DFT results

r2SCAN, averaged at 300 K run on Tl2TeCl6 (space group Fm-3m) finished: mean hole effective mass m_h* = 2.809 m₀
r2SCAN+rVV10, averaged at 300 K run on hexagonal LiSrBi (space group P6_3/mmc, hexagonal) finished: mean hole effective mass m_h* = 0.24 m₀
r2SCAN, averaged at 300 K run on rhombohedral GeSe finished: mean hole effective mass m_h* = 0.12 m₀
r2SCAN, averaged at 300 K run on KInO2 (space group R-3m) finished: mean hole effective mass m_h* = 2.14 m₀
r2SCAN, averaged at 300 K run on rhombohedral MgSnN2 (space group R-3m, rhombohedral) finished: mean hole effective mass m_h* = 1.129 m₀
r2SCAN+D4, averaged at 300 K run on trigonal BiCdAsBr2 (space group P3m1, trigonal) finished: mean hole effective mass m_h* = 0.72 m₀
r2SCAN+rVV10, averaged at 300 K run on orthorhombic NbO2Br (space group Pnma, orthorhombic) finished: mean hole effective mass m_h* = 2.09 m₀
r2SCAN+D4, averaged at 300 K run on LuCuSe2 (space group Pnma) finished: mean hole effective mass m_h* = 0.74 m₀